DFT results

BaMgS2O8 (R-3, #148) / r²SCAN+D3(BJ) / ΔHf: -2.34 eV atom⁻¹